Simulation summary

PET-OMat-S+D3(BJ) (machine-learned potential) gives rhombohedral Cd₂Zn₃S₂Te₃ in R3m, #160 ((0001) in-plane biaxial strain of +1%) a strain energy per atom of 1.620 meV atom⁻¹ and an average in-plane stress (tensile positive) of 0.932 GPa.
r2SCAN gives Ti3MoC3N in R3m (-2.25% biaxial strain in the (10-10) plane) (remark: doubtful) a strain energy per atom of 20.99 meV atom⁻¹.
r2SCAN predicts that cubic Li₂PtH₆ in Fm3̄m, #225 (-1% uniaxial deformation along [110]) has a strain energy per atom of 0.094 meV atom⁻¹ and a uniaxial stress σ (positive in tension) of -0.636 GPa.
PBEsol gives monoclinic PbTiAs₂O₈ in C2/m, #12 ((010) in-plane biaxial strain of +4.5%) a strain energy per atom of 14.66 meV atom⁻¹ and an average in-plane stress (tensile positive) of 3.834 GPa.